* wurtzite GaN (P63mc), Fe on Ga's site next to Ge on Ga's site, charge 0, spin 2, about C1 symmetry, nucleus: Ga with 4 N at 1.94 to 1.95 Å, 3.22 Å from the atom with the most spin: DD-PBE0 on HSE06 geometries (remark: the sign means little, as η is near 1) quadrupole coupling eQVzz/h of ⁶⁹Ga -5.26 MHz
* β-Ga2O3, Mo substitutional on Ga, charge 0, spin 3/2, on the Ga site with 6 O at a mean 2.00 Å, about Cs symmetry, nucleus: Ga with 6 O at 1.93 to 2.09 Å, 3.12 Å from the atom with the most spin, mean of 2 alike: PBEsol on HSE06 geometries quadrupole coupling eQVzz/h of ⁶⁹Ga 11.5 MHz, net spin on the atom (in its Voronoi cell) 0.011 electrons